Simulation summary

h-ScN; PBEsol; calculated band gap 0.34 eV [experiment: ScN (Fm-3m): band gap = 0.9 eV]
CaAl2 in I4/mmm, on the lattice of CaMg2; LDA; calculated band gap 0.00 eV
rocksalt ZnO, +1% biaxial strain in the (001) plane, other dimensions held; LDA; calculated band gap 0.98 eV [experiment: unstrained ZnO (P63mc): band gap = 3.25 eV]
MoTiTe4 in P4/mmm, +1.5% biaxial strain in the (001) plane, other dimensions held; vdW-DF-cx; calculated band gap 0.00 eV
ordered Zr0.25Ti0.75O2 in Pm, +2% uniaxial strain along [100]; GW (G0W0 from PBE); calculated band gap 4.87 eV
ordered Zr0.5Ti0.5Nb2N3 in C2, at 6 GPa; SCAN; calculated band gap 0.00 eV
Ta2WMoSe8 in Imm2; rev-vdW-DF2; calculated band gap 0.00 eV
Cu2TaNbO6 in R3, on the lattice of Na2TaNbO6; HSE06; calculated band gap 2.41 eV